Computed values

Si(100)(2×1) with two F atoms per dimer (one on each Si), etch step (*Si)2(*SiF)SnF + HF(g) → (*Si)2SnF2 + *SiHF (HF breaking the Sn-Si dimer bond; Sn in place of the reacting Si atom), computational cell spanning 1.18 nm² in the surface plane; r2SCAN+rVV10; ΔE_ZPE, adsorbed reactant to TS: -0.10 eV; change in zero-point energy from the separated reactants to the transition state: -0.03 eV; ΔE_ZPE of adsorption into the pre-reaction state: 0.06 eV; zero-point energy difference, product minus isolated reactants: 0.02 eV
low-cristobalite SiO₂(101) with 4.9 single silanol groups per square nanometre, reaction O-Hf(NEtMe)3* → O-HfH(NEtMe)2* + MeN=CHMe (β-hydride elimination; following O-H* + Hf(NEtMe)4 → O-Hf(NEtMe)3* + HNEtMe; the grafted Hf is bonded to one O and one OH of the surface), cell cross-section 1.63 nm² parallel to the surface; r2SCAN+rVV10 (remark: the saddle may be that of another motion); zero-point energy correction to the activation energy: -0.14 eV
Si0.5Ge0.5(100)-(2×1), with one Cl on each dimer atom, etch step (*Ge)(*GeCl)(*Si)SiCl → the surface without it + SiCl2(g) (SiCl2 leaving, with its neighbour's Cl), 1.22 nm² cell; r2SCAN+rVV10 (remark: one random arrangement of the alloy; the saddle covers only part of the step); ZPE correction to the activation energy: -0.07 eV
β-phase Si₃N₄ (0001) surface functionalized with NH₂ at 6.0 groups/nm² and NH at 6.0 groups/nm², etch step (*N)2(*NH)SiF + HF(g) → (*N)2SiF2···*NH2 (HF adding across the Si-N back bond (to *NH); biaxially strained by +2%), computational cell spanning 1.56 nm² in the surface plane; r2SCAN+rVV10; ΔE_ZPE, adsorbed reactant to TS: 0.03 eV; change in zero-point energy from the separated reactants to the transition state: 0.10 eV; ΔE_ZPE of adsorption into the pre-reaction state: 0.07 eV; zero-point energy difference, product minus isolated reactants: 0.14 eV